First-principles data

Within HSEsol, a (001) thin film of Nb₁₁Ta (~15 Å thick, outermost Nb replaced by Ti) is found to have a work function of 3.36 eV.

Within optPBE-vdW, the (010) face of Ga₈Cu₃Pd₂ (space group Cmmm, orthorhombic) (6.1 Å thick) is found to have a work function of 4.67 eV.

The (11-20) surface of Zr4C2SbS (space group P-6m2) (6.8 Å film) was studied in r²SCAN, where its work function equals 3.58 eV.

Within r²SCAN, a (100) thin film of Pt₂MgCa₂ (~9 Å thick, outermost Ca replaced by Ba) is found to have a work function of 2.16 eV.

Within vdW-DF-C09, a (100) thin film of W₈Nb (film thickness ~10 Å) is found to have a work function of 3.82 eV.

The (112̄0) face of PtCaP (space group P6̄m2, hexagonal) (22.1 Å thick) was studied in v2-sregTM, where its work function equals 3.99 eV.

Within r2SCAN+SOC, the (110) face of WNbTa₄ (space group P4/mmm, tetragonal) (9.2 Å thick) is found to have a work function of 4.80 eV.

Within GGA-PBEsol, the (100) face of PdY₂Ge₂ (space group P4/mbm, tetragonal) (6.8 Å thick) is found to have a work function of 3.50 eV.

Within GGA-PBEsol, the (010) surface of In4AsSb3 (space group C2/m) (6.2 Å film) is found to have a work function of 4.34 eV.

The (110) face of GaNi₅Ir₂ (space group Fmmm, orthorhombic) (8.3 Å thick) was studied in HSE, where its work function equals 5.06 eV.

The (110) face of GaCuZr (space group F4̄3m, cubic) (6.3 Å thick) was studied in GGA-PBEsol, where its work function equals 4.06 eV.

Within rVV10, an ultrathin sheet of Sn₃Zr₂S₃Se₇ (space group Cm, monoclinic) (layer number N = 1) (remark: doubtful) is found to have a work function of 6.10 eV.

The (110) surface of La4YAu5 (space group P4/mmm) (10.4 Å film) was studied in r²SCAN, where its work function equals 2.95 eV.

Within r²SCAN, the (001) surface of LaNiAu2 (space group Cmcm) (11.2 Å film) is found to have a work function of 4.40 eV.

Within r²SCAN, the (100) face of PdHf₂Si₂ (space group C2/m, monoclinic) (13.4 Å thick) is found to have a work function of 4.14 eV.

The (100) face of AlNi₃ (space group Pmmn, orthorhombic) (8.1 Å thick) was studied in HSE, where its work function equals 4.84 eV.

Within r²SCAN, the (100) surface of UAsS (space group P4/nmm) (7.6 Å film) is found to have a work function of 4.13 eV.

Within GGA-PBEsol, the (010) face of FeMnSc₂CGe₂ (space group Cm, monoclinic) (3.7 Å thick) is found to have a work function of 4.25 eV.

Within HSE, the (110) face of GaInLa₂ (space group Fm3̄m, cubic) (8.1 Å thick) is found to have a work function of 3.42 eV.

Within r²SCAN, the (110) face of Al₃AgCo₂ (space group P4/mmm, tetragonal) (8.0 Å thick) is found to have a work function of 4.78 eV.

Within r²SCAN, the (100) surface of SrZnSb2 (space group I4/mmm) (10.9 Å film) is found to have a work function of 3.99 eV.

Within SG4, the (100) face of Y₃CBi (space group P4/mbm, tetragonal) (10.3 Å thick) is found to have a work function of 2.71 eV.

The (10-10) surface of Zr2Fe3Si (space group P63/mmc) (4.3 Å film) was studied in GGA-PBEsol, where its work function equals 3.70 eV.

The (100) surface of SrMgZnGa2 (space group I-4m2) (4.4 Å film) was studied in HSE (remark: doubtful), where its work function equals 2.94 eV.

The (110) surface of ReGaSi (space group P4/nmm) (11.2 Å film) was studied in r2SCAN+rVV10, where its work function equals 4.43 eV.

Within r2SCAN+SOC, the (100) surface of Rh3In (space group Pmmn) (6.8 Å film) is found to have a work function of 4.66 eV.

The (112̄0) face of PdSrP (space group P6₃/mmc, hexagonal) (6.1 Å thick) was studied in r²SCAN, where its work function equals 3.23 eV.

The (001) face of Sn₂Nb (space group I4/mmm, tetragonal) (9.3 Å thick) was studied in GGA-PBEsol, where its work function equals 3.94 eV.

Within GGA-PBEsol, the (001) face of Rb (space group I4/mmm, tetragonal) (10.7 Å thick) is found to have a work function of 2.17 eV. Experiment gives Rb (bcc, Im-3m) a work function of 2.16 eV (polycrystal, photoelectric).

The (100) surface of NbPd2 (space group I4/mmm) (6.7 Å film) was studied in mBEEF, where its work function equals 4.33 eV.

Within r2SCAN+SOC, the (110) face of Au₄PtSc₅ (space group P4/mmm, tetragonal) (9.4 Å thick) is found to have a work function of 3.66 eV.

Within HSE, a (112̄0) thin film of AlAuTi (film thickness ~11 Å) is found to have a work function of 4.58 eV.